DFT results

Ti3SnC (Pm-3m) | MACE-MPA-0 (machine-learned potential) | Voigt–Reuss–Hill shear modulus: 69.86 GPa | Young's modulus (Voigt–Reuss–Hill average): 178.8 GPa | stiffness matrix element C11: 235.7 GPa | stiffness matrix element C12: 85.39 GPa | stiffness matrix element C44: 66.52 GPa | ν (Hill average): 0.280
Ni5Ru3 (#38) | MACE-MPA-0 (machine-learned potential) | Voigt–Reuss–Hill shear modulus: 99.13 GPa | Young's modulus (Voigt–Reuss–Hill average): 260.8 GPa | highest Gamma-point phonon wavenumber of the calculated cell: 227.1 cm-1 | mixing enthalpy (reference states: Ru and Ni, both in space group P63/mmc): 108.3 meV per atom | ν (Hill average): 0.315 | longitudinal acoustic velocity (polycrystalline average): 5.991 km s⁻¹
Hf3Zr2TaN6 (#156) | MACE-MPA-0 (machine-learned potential) | Voigt–Reuss–Hill shear modulus: 150.2 GPa | Young's modulus (Voigt–Reuss–Hill average): 378.8 GPa | stiffness matrix element C11: 477.3 GPa | stiffness matrix element C12: 148.8 GPa | stiffness matrix element C13: 155.1 GPa | stiffness matrix element C33: 502.4 GPa
MgHf2O5 (Cmcm) | MACE-MPA-0 (machine-learned potential) | Voigt–Reuss–Hill shear modulus: 63.01 GPa | Young's modulus (Voigt–Reuss–Hill average): 163.3 GPa | ν (Hill average): 0.296 | longitudinal acoustic velocity (polycrystalline average): 5.549 km s⁻¹ | polycrystalline transverse sound velocity: 2.988 km s⁻¹ | elastic Debye temperature θD: 416.4 K
NaLa2TlS4 (P2/m) | PET-OMat-S (machine-learned potential) | Voigt–Reuss–Hill shear modulus: 20.30 GPa | Young's modulus (Voigt–Reuss–Hill average): 51.85 GPa | ν (Hill average): 0.277 | longitudinal acoustic velocity (polycrystalline average): 3.752 km s⁻¹ | polycrystalline transverse sound velocity: 2.083 km s⁻¹ | elastic Debye temperature θD: 227.2 K
RuCo5Al6 (Cmmm) | SevenNet-0 (machine-learned potential) | Voigt–Reuss–Hill shear modulus: 66.76 GPa | Young's modulus (Voigt–Reuss–Hill average): 179.7 GPa | ν (Hill average): 0.346 | longitudinal acoustic velocity (polycrystalline average): 6.644 km s⁻¹ | polycrystalline transverse sound velocity: 3.223 km s⁻¹ | elastic Debye temperature θD: 470.9 K
Hf2GaN (#160) | PET-MAD-S 1.6 (machine-learned potential) | Voigt–Reuss–Hill shear modulus: 104.6 GPa | Young's modulus (Voigt–Reuss–Hill average): 254.6 GPa | stiffness matrix element C11: 289.9 GPa | stiffness matrix element C12: 74.91 GPa | stiffness matrix element C13: 84.20 GPa | stiffness matrix element C33: 286.0 GPa
Sc3Ni8In (P3m1) | MACE-MPA-0 (machine-learned potential) | Voigt–Reuss–Hill shear modulus: 57.27 GPa | Young's modulus (Voigt–Reuss–Hill average): 150.3 GPa | stiffness matrix element C11: 229.1 GPa | stiffness matrix element C12: 99.68 GPa | stiffness matrix element C13: 81.60 GPa | stiffness matrix element C33: 215.6 GPa
CdSn4Te5 (#87) | PET-OMAD-S (machine-learned potential) | Voigt–Reuss–Hill shear modulus: 20.24 GPa | Young's modulus (Voigt–Reuss–Hill average): 52.40 GPa | stiffness matrix element C11: 92.49 GPa | stiffness matrix element C12: 28.53 GPa | stiffness matrix element C13: 7.88 GPa | stiffness matrix element C33: 109.5 GPa
AgCdHgAlTe4 (#82) | PET-MAD-S 1.6+D3(BJ) (machine-learned potential) | Voigt–Reuss–Hill shear modulus: 13.50 GPa | Young's modulus (Voigt–Reuss–Hill average): 36.79 GPa | highest Gamma-point phonon wavenumber of the calculated cell: 297.7 cm-1 | mixing enthalpy with respect to I-42m AgHg2AlTe4 and I-42m AgCd2AlTe4: 0.980 meV per atom | ν (Hill average): 0.363 | longitudinal acoustic velocity (polycrystalline average): 3.195 km s⁻¹
PtAg4Cu3 (#47) | SevenNet-0 (machine-learned potential) | Voigt–Reuss–Hill shear modulus: 27.46 GPa | Young's modulus (Voigt–Reuss–Hill average): 75.87 GPa | highest Gamma-point phonon wavenumber of the calculated cell: 183.6 cm-1 | ν (Hill average): 0.382 | longitudinal acoustic velocity (polycrystalline average): 3.616 km s⁻¹ | polycrystalline transverse sound velocity: 1.582 km s⁻¹
MgZn3C4N8 (#5) | PET-OMat-S (machine-learned potential) | Voigt–Reuss–Hill shear modulus: 20.34 GPa | Young's modulus (Voigt–Reuss–Hill average): 55.40 GPa | highest Gamma-point phonon wavenumber of the calculated cell: 2111 cm-1 | mixing enthalpy with respect to I-42d ZnCN2 and I-42d MgCN2: 0.836 meV per atom | ν (Hill average): 0.362 | longitudinal acoustic velocity (polycrystalline average): 5.732 km s⁻¹
MgHg2S3 (Imm2) | PET-MAD-S 1.6 (machine-learned potential) | Voigt–Reuss–Hill shear modulus: 14.73 GPa | Young's modulus (Voigt–Reuss–Hill average): 40.59 GPa | ν (Hill average): 0.378 | longitudinal acoustic velocity (polycrystalline average): 3.598 km s⁻¹ | polycrystalline transverse sound velocity: 1.595 km s⁻¹ | elastic Debye temperature θD: 183.5 K
MnNiSn (#194) | PET-OMat-S (machine-learned potential) | Voigt–Reuss–Hill shear modulus: 25.59 GPa | Young's modulus (Voigt–Reuss–Hill average): 70.76 GPa | stiffness matrix element C11: 155.9 GPa | stiffness matrix element C12: 131.2 GPa | stiffness matrix element C13: 46.61 GPa | stiffness matrix element C33: 158.6 GPa
Sn4S7O (#160) | r2SCAN | Voigt–Reuss–Hill shear modulus: 32.72 GPa | Young's modulus (Voigt–Reuss–Hill average): 80.82 GPa | mixing enthalpy with respect to Fd-3m SnS2 and Fd-3m SnO2: 26.31 meV per atom | ν (Hill average): 0.235 | longitudinal acoustic velocity (polycrystalline average): 4.627 km s⁻¹ | polycrystalline transverse sound velocity: 2.723 km s⁻¹
YNb2B6 (#191) | PET-OMat-S (machine-learned potential) | Voigt–Reuss–Hill shear modulus: 204.0 GPa | Young's modulus (Voigt–Reuss–Hill average): 471.3 GPa | stiffness matrix element C11: 520.7 GPa | stiffness matrix element C12: 39.49 GPa | stiffness matrix element C13: 140.8 GPa | stiffness matrix element C33: 370.8 GPa
ZnGe2O5 (#15) | MACE-MPA-0 (machine-learned potential) | Voigt–Reuss–Hill shear modulus: 58.17 GPa | Young's modulus (Voigt–Reuss–Hill average): 153.7 GPa | highest Gamma-point phonon wavenumber of the calculated cell: 802.1 cm-1 | ν (Hill average): 0.321 | longitudinal acoustic velocity (polycrystalline average): 6.560 km s⁻¹ | polycrystalline transverse sound velocity: 3.369 km s⁻¹
BaLa2Co (#160) | PET-OMat-S (machine-learned potential) | Voigt–Reuss–Hill shear modulus: 10.23 GPa | Young's modulus (Voigt–Reuss–Hill average): 25.93 GPa | stiffness matrix element C11: 36.86 GPa | stiffness matrix element C12: 18.07 GPa | stiffness matrix element C13: 9.08 GPa | stiffness matrix element C33: 26.18 GPa
Na6AsBi (#187) | PBEsol | Voigt–Reuss–Hill shear modulus: 11.41 GPa | Young's modulus (Voigt–Reuss–Hill average): 28.85 GPa | stiffness matrix element C11: 39.71 GPa | stiffness matrix element C12: 17.65 GPa | stiffness matrix element C13: 4.95 GPa | stiffness matrix element C33: 49.22 GPa
ScAlN2 (#115) | r2SCAN | Voigt–Reuss–Hill shear modulus: 64.86 GPa | Young's modulus (Voigt–Reuss–Hill average): 173.0 GPa | mixing enthalpy with respect to F-43m AlN and F-43m ScN: 111.4 meV per atom | ν (Hill average): 0.334 | longitudinal acoustic velocity (polycrystalline average): 8.802 km s⁻¹ | polycrystalline transverse sound velocity: 4.396 km s⁻¹
V2Co2Au (#127) | MACE-MPA-0 (machine-learned potential) | Voigt–Reuss–Hill shear modulus: 68.14 GPa | Young's modulus (Voigt–Reuss–Hill average): 181.1 GPa | stiffness matrix element C11: 270.1 GPa | stiffness matrix element C12: 131.3 GPa | stiffness matrix element C13: 126.8 GPa | stiffness matrix element C33: 274.6 GPa
HfZr2TiMo2O12 (#1) | SevenNet-l3i5 (machine-learned potential) | Voigt–Reuss–Hill shear modulus: 62.39 GPa | Young's modulus (Voigt–Reuss–Hill average): 166.3 GPa | highest Gamma-point phonon wavenumber of the calculated cell: 710.6 cm-1 | mixing enthalpy with respect to Cm ZrTiMoO6 and Cm HfZrMoO6: -2.160 meV per atom | ν (Hill average): 0.332 | longitudinal acoustic velocity (polycrystalline average): 6.223 km s⁻¹
Rh4CoNi5 (C2/m) | PET-OMat-S (machine-learned potential) | Voigt–Reuss–Hill shear modulus: 94.13 GPa | Young's modulus (Voigt–Reuss–Hill average): 241.6 GPa | ν (Hill average): 0.283 | longitudinal acoustic velocity (polycrystalline average): 5.483 km s⁻¹ | polycrystalline transverse sound velocity: 3.014 km s⁻¹ | elastic Debye temperature θD: 434.0 K
Sr4Pd8InGa3 (#42) | PET-OMat-S (machine-learned potential) | Voigt–Reuss–Hill shear modulus: 21.02 GPa | Young's modulus (Voigt–Reuss–Hill average): 55.20 GPa | highest Gamma-point phonon wavenumber of the calculated cell: 214.8 cm-1 | mixing enthalpy with respect to Pmmn SrPd2In and Pmmn SrPd2Ga: 2.924 meV per atom | ν (Hill average): 0.313 | longitudinal acoustic velocity (polycrystalline average): 3.359 km s⁻¹